Simulation summary

Task: estimate the r2SCAN result for Ti₂NiPtAl₂ in P6̄m2.
Answer: elastic constant (C11) 294 GPa, elastic constant (C12) 135 GPa, elastic constant (C13) 99.6 GPa, elastic constant (C33) 204 GPa and elastic constant (C44) 40.2 GPa

Task: estimate the r2SCAN result for Mn₃VS₆ in R3.
Answer: elastic constant (C15) 2.0 GPa

Q: What does r2SCAN give for Ti₂S₃ in R3̄?
A: The elastic constant (C11) is 165 GPa, the elastic constant (C12) is 37.5 GPa, the elastic constant (C13) is 52.8 GPa, the elastic constant (C33) is 150 GPa, the elastic constant (C44) is 69.8 GPa and the elastic constant (C14) is -0.1 GPa.

Task: estimate the r2SCAN+rVV10 result for La3Te4 in I-43d.
Answer: elastic constant (C11) 97.6 GPa, elastic constant (C12) 37.0 GPa and elastic constant (C44) 22.2 GPa

Task: estimate the r2SCAN+rVV10 result for NiCoP₂S₆ in C2.
Answer: elastic constant (C11) 146 GPa, elastic constant (C12) 40.9 GPa, elastic constant (C13) 6.8 GPa, elastic constant (C22) 148 GPa, elastic constant (C23) 7.4 GPa and elastic constant (C33) 37.7 GPa

Task: estimate the r2SCAN result for Ti₃CoIr₂GaAl₂ in Amm2.
Answer: elastic constant (C44) 80.3 GPa, elastic constant (C55) 92.2 GPa and elastic constant (C66) 94.2 GPa

Q: What does r2SCAN+rVV10 give for La4SnBi2Se in P2/m?
A: The elastic constant (C44) is 45.5 GPa, the elastic constant (C55) is 45.7 GPa, the elastic constant (C66) is 33.1 GPa, the elastic constant (C15) is -20.0 GPa, the elastic constant (C25) is 18.4 GPa and the elastic constant (C35) is -1.2 GPa.

Q: What does r2SCAN+U+rVV10 give for FrTiBr3 in C2/m?
A: The elastic constant (C46) is 0.0 GPa.

Q: What does r2SCAN give for La2Rh3Ge in R-3m?
A: The elastic constant (C11) is 200 GPa, the elastic constant (C12) is 67.0 GPa, the elastic constant (C13) is 97.0 GPa, the elastic constant (C33) is 251 GPa, the elastic constant (C44) is 14.2 GPa and the elastic constant (C14) is 0.7 GPa.

Task: estimate the r2SCAN result for Mg₂IrZn in Cmcm.
Answer: elastic constant (C11) 151 GPa, elastic constant (C12) 49.7 GPa, elastic constant (C13) 47.7 GPa, elastic constant (C22) 201 GPa, elastic constant (C23) 59.9 GPa and elastic constant (C33) 183 GPa

Q: What does r2SCAN give for Ba₂Ag₃InAl₄ in P4̄m2?
A: The elastic constant (C11) is 98.7 GPa, the elastic constant (C12) is 21.1 GPa, the elastic constant (C13) is 44.5 GPa, the elastic constant (C33) is 75.9 GPa, the elastic constant (C44) is 35.9 GPa and the elastic constant (C66) is 18.1 GPa.

Q: What does r2SCAN give for WRuB in Pnma?
A: The elastic constant (C44) is 199 GPa, the elastic constant (C55) is 127 GPa and the elastic constant (C66) is 227 GPa.

Task: estimate the r2SCAN+rVV10 result for CuSiF6·4H2O in P21/c.
Answer: elastic constant (C44) 6.6 GPa, elastic constant (C55) 25.4 GPa, elastic constant (C66) 11.1 GPa, elastic constant (C15) -7.0 GPa, elastic constant (C25) 0.0 GPa and elastic constant (C35) 13.4 GPa

Q: What does r2SCAN give for InAl(BO3)2 in R-3?
A: The elastic constant (C11) is 428 GPa, the elastic constant (C12) is 145 GPa, the elastic constant (C13) is 113 GPa, the elastic constant (C33) is 257 GPa, the elastic constant (C44) is 87.0 GPa and the elastic constant (C14) is 22.4 GPa.

Q: What does r2SCAN give for Hf₂ON₂ in P1?
A: The elastic constant (C45) is 6.7 GPa, the elastic constant (C46) is 0.3 GPa and the elastic constant (C56) is 0.4 GPa.

Task: estimate the r2SCAN result for CuCoHfS4 in Imma.
Answer: elastic constant (C44) 49.2 GPa, elastic constant (C55) 40.0 GPa and elastic constant (C66) 35.4 GPa

Q: What does r2SCAN+rVV10 give for SrCuAlTe₃ in P2₁/m?
A: The elastic constant (C11) is 54.0 GPa, the elastic constant (C12) is 25.7 GPa, the elastic constant (C13) is 35.4 GPa, the elastic constant (C22) is 92.8 GPa, the elastic constant (C23) is 28.9 GPa and the elastic constant (C33) is 86.6 GPa.

Task: estimate the r2SCAN result for Sc3O3N in P21/m.
Answer: elastic constant (C11) 393 GPa, elastic constant (C12) 82.2 GPa, elastic constant (C13) 88.0 GPa, elastic constant (C22) 400 GPa, elastic constant (C23) 131 GPa and elastic constant (C33) 304 GPa

Task: estimate the r2SCAN result for MgNb₂Ni₉ in P4/mmm.
Answer: elastic constant (C11) 292 GPa, elastic constant (C12) 153 GPa, elastic constant (C13) 150 GPa, elastic constant (C33) 280 GPa, elastic constant (C44) 122 GPa and elastic constant (C66) 123 GPa

Task: estimate the r2SCAN+U result for Ca₂WMoO₆ in P2₁/c.
Answer: elastic constant (C44) 72.7 GPa, elastic constant (C55) 61.5 GPa, elastic constant (C66) 105 GPa, elastic constant (C15) -1.9 GPa, elastic constant (C25) 8.2 GPa and elastic constant (C35) -7.6 GPa

Q: What does r2SCAN give for YAg₄Ga₂ in Cmmm?
A: The elastic constant (C11) is 100 GPa, the elastic constant (C12) is 92.3 GPa, the elastic constant (C13) is 82.5 GPa, the elastic constant (C22) is 114 GPa, the elastic constant (C23) is 84.6 GPa and the elastic constant (C33) is 104 GPa.

Task: estimate the r2SCAN result for Zr6PdAs2 in P-62m.
Answer: elastic constant (C11) 215 GPa, elastic constant (C12) 86.8 GPa, elastic constant (C13) 94.5 GPa, elastic constant (C33) 186 GPa and elastic constant (C44) 77.9 GPa

Task: estimate the r2SCAN result for Ca₂AuGa₃ in Pmm2.
Answer: elastic constant (C44) 55.6 GPa, elastic constant (C55) 35.2 GPa and elastic constant (C66) 39.1 GPa

Q: What does r2SCAN give for SrMgAu2Si in I-4m2?
A: The elastic constant (C11) is 113 GPa, the elastic constant (C12) is 47.7 GPa, the elastic constant (C13) is 64.1 GPa, the elastic constant (C33) is 95.8 GPa, the elastic constant (C44) is 28.8 GPa and the elastic constant (C66) is 17.6 GPa.